Q: What does r2SCAN give for AgBS2 (space group I-42d) (at 600 K)?
A: The cubic anharmonic force as a percentage of the harmonic force at classical thermal displacements is 24, the 100 × τ_4ph⁻¹/τ_total⁻¹ for heat-carrying modes is 32 and the wave-like tunneling share of κL in percent is 29.

Task: estimate the r2SCAN+rVV10 result for Cs2Ni3S4 (space group P63/mmc) (at 600 K).
Answer: cubic anharmonic force as a percentage of the harmonic force at classical thermal displacements 29, 100 × τ_4ph⁻¹/τ_total⁻¹ for heat-carrying modes 14 and wave-like tunneling share of κL in percent 7

Task: estimate the r2SCAN result for triclinic SrZr(PO4)2 (space group P-1) (calculated at 600 K).
Answer: cubic anharmonic force as a percentage of the harmonic force at classical thermal displacements 19, 100 × τ_4ph⁻¹/τ_total⁻¹ for heat-carrying modes 23 and wave-like tunneling share of κL in percent 46

Task: estimate the r2SCAN result for cubic NbPtGa (space group F-43m) (calculated at 600 K).
Answer: cubic anharmonic force as a percentage of the harmonic force at classical thermal displacements 18, 100 × τ_4ph⁻¹/τ_total⁻¹ for heat-carrying modes 8 and wave-like tunneling share of κL in percent 1

Q: What does r2SCAN+U+rVV10 give for rhombohedral MoO2 (space group R3m) (calculated at 300 K)?
A: The cubic anharmonic force as a percentage of the harmonic force at classical thermal displacements is 10, the 100 × τ_4ph⁻¹/τ_total⁻¹ for heat-carrying modes is 1 and the wave-like tunneling share of κL in percent is 0.00.

Q: What does r2SCAN give for rhombohedral AuOCl (space group R-3) (calculated at 300 K)?
A: The cubic anharmonic force as a percentage of the harmonic force at classical thermal displacements is 15, the 100 × τ_4ph⁻¹/τ_total⁻¹ for heat-carrying modes is 9 and the wave-like tunneling share of κL in percent is 5.

Task: estimate the r2SCAN result for cubic MnV4Se8 (space group F-43m) (calculated at 600 K).
Answer: cubic anharmonic force as a percentage of the harmonic force at classical thermal displacements 24, 100 × τ_4ph⁻¹/τ_total⁻¹ for heat-carrying modes 7 and wave-like tunneling share of κL in percent 4

Task: estimate the r2SCAN result for orthorhombic CuIrSiS4 (space group Imma) (calculated at 300 K).
Answer: cubic anharmonic force as a percentage of the harmonic force at classical thermal displacements 14, 100 × τ_4ph⁻¹/τ_total⁻¹ for heat-carrying modes 6 and wave-like tunneling share of κL in percent 1